Computed values

high-temperature clinoenstatite (magnesium metasilicate) (C2/c, no. 15), for T = 300 K by r2SCAN meta-GGA → lattice thermal conductivity (a) 7.0 W/(m K), lattice thermal conductivity (b) 6.2 W/(m K), lattice thermal conductivity (c) 12 W/(m K); vs experiment: MgSiO3 (enstatite, Pbca): thermal conductivity 4.5 W/(m K) (298 K, average of literature measurements, mostly 20-35 C), thermal conductivity 4.34 W/(m K) (293 K)